First-principles data

[HSE06//r2SCAN+rVV10] bare α-Al2O3(1-102) (remark: a thin slab's edges, which may be those of its other face): valence band maximum relative to vacuum = -7.35 eV, conduction band edge position with respect to the vacuum level = -1.57 eV
[dielectric-dependent range-separated hybrid r2SCAN] free-standing monolayer WS2 (2H) under 4% biaxial tension (remark: such values missed their lab check): VBM relative to the vacuum level = -6.17 eV